| Formula | System | Functional | Lowest Hirshfeld spin population on one diethylamido ligand | Highest Hirshfeld spin population on one diethylamido ligand |
|---|---|---|---|---|
| gaseous AsH(NEt2)2⁺ | doublet, cation of: bis(diethylamino)arsine | ωB97X-D3(BJ) | 0.01 | 0.87 |